{"compound": "WMoSe2Te2", "space_group": "P3m1", "system": "at 1.5 GPa", "method": "PET-OMat-S+D3(BJ) (machine-learned potential)", "mean atomic volume [Å³/atom]": 21.4}
{"compound": "CoPtNi2", "space_group": "P2/m", "method": "EAM (force field)", "Voigt–Reuss–Hill shear modulus [GPa]": 65.41, "Young's modulus E in the Hill approximation [GPa]": 177.0, "ν_H": 0.353, "longitudinal sound velocity v_l (polycrystalline) [km/s]": 4.659, "transverse wave speed c_T in a polycrystalline solid [km/s]": 2.220, "elastic-constant Debye temperature T_D [K]": 328.3}
{"compound": "InGaAl2N4", "space_group": "P-42m", "system": "+0.5% biaxial strain in the (001) plane", "method": "r2SCAN+D3(BJ)", "energy difference ΔE with respect to the unstrained lattice [meV atom⁻¹]": 0.345, "average in-plane normal stress (+ tensile, − compressive) [GPa]": 1.181}
{"compound": "Hf3Nb3C5", "space_group": "Cm", "method": "MACE-MPA-0 (machine-learned potential)", "B_0 [GPa]": 240}